{"formula": "fluorinated monoclinic HfO2(001), with 7.6 bridging F per nm², then modified (added HF: 0.9 per nm²)", "case": "recoil ejection of HfF from the surface, kick along the outward normal to the group HfF as a whole, which has 4 Hf-O and 2 Hf-F bonds to the surface and whose Hf lies 1.74 Å below the highest atom, 1.06 nm² cell at 0 K, one trajectory after a recoil of 14.12 eV, the departing fragment being the kicked atoms with any ligands that hung on them, less any that have broken away", "xc": "r2SCAN molecular dynamics", "remark": "may be off, as the trajectory didn't conserve energy well", "normal kinetic energy of the departing fragment at 14.8 fs [eV]": 12.61, "normal kinetic energy of the departing fragment at 29.8 fs [eV]": 10.52, "normal kinetic energy of the departing fragment at 46.3 fs [eV]": 8.21, "normal kinetic energy of the departing fragment at 64.3 fs [eV]": 5.84, "normal kinetic energy of the departing fragment at 88.3 fs [eV]": 3.52, "normal kinetic energy of the departing fragment at 119.8 fs [eV]": 1.97}